DFT results

Q: What does r2SCAN and r2SCAN+rVV10 give for AlSiAsS (space group P3m1) (remark: signs depend on the cell's orientation)?
A: The Pockels coefficient (r33) is 2.00 pm/V, the Pockels coefficient (r51) is -0.97 pm/V, the Pockels coefficient (r22) is -0.88 pm/V and the Pockels coefficient (r13) is -0.63 pm/V.